Computed values

Within rigid-ion Morse (force field), NiGeO3 (space group R-3, #148) is found to have an elastic stiffness c44 of 70.09 GPa, a polycrystalline Poisson's ratio ν (Hill average) of 0.291, a polycrystalline longitudinal elastic wave velocity v_l of 7.353 km s⁻¹, an aggregate shear-wave velocity V_S of 3.995 km s⁻¹ and a Debye temperature (elastic) of 620.8 K.
Within WC, Cd3HgSn4S4 (space group Cm, #8) is found to have a formation energy per atom of -0.25 eV atom⁻¹.